Simulation summary

asymmetric 14.6° tilt grain boundary about [0001], (5 -9 4 0)/(1 -3 2 0) in hcp Ru by LAK + Landauer transport (remark: the same calculation in r2SCAN missed its lab check) => specific resistance 0.452 fΩ m², mean electron reflectance with the (5 $\bar{9}$ 4 0) grain as the incident side 39.4 %, mean electron reflectance with the (1 $\bar{3}$ 2 0) grain as the incident side 40.5 %, area-normalised Landauer conductance, G/A 0.8843 ×10¹⁵ S/m²
HfO$_2$/SiO$_2$/Si$_{0.75}$Ge$_{0.25}$(001) (channel strained to Si), Si atom (bonded to 4 O at 1.60 to 1.63 Å; 2.5 Å into the amorphous SiO2 from the SiO2/HfO2 interface nearest the channel's upper face) in a stack by HSE06 (remark: one small model of the interface; the alloy is an ordered stand-in) => ground-state Si partial charge from intrinsic atomic orbitals 1.83 e
gaseous ZnEt(tBu), name: (tert-butyl)(ethyl)zinc by binary-encounter-Bethe (BEB) theory on Hartree-Fock orbitals with an ωB97M-V threshold (remark: not checked against measurements) => Maxwellian electron-impact ionization rate coefficient at T$_e$ = 2 eV 5.8e-16 m³/s, Maxwellian electron-impact ionization rate coefficient at T$_e$ = 3 eV 4.1e-15 m³/s, Maxwellian electron-impact ionization rate coefficient at T$_e$ = 5 eV 2.5e-14 m³/s, Maxwellian electron-impact ionization rate coefficient at T$_e$ = 10 eV 1.3e-13 m³/s
gas-phase dissociative electron attachment e⁻ + Ir(MeCp)2 → Ir(MeCp)⁻ + MeCp by B2GP-PLYP-D3(BJ)//ωB97X-D3(BJ) (remark: not checked against measurements) => minimum energy thermochemically required for the reaction at 0 K 3.87 eV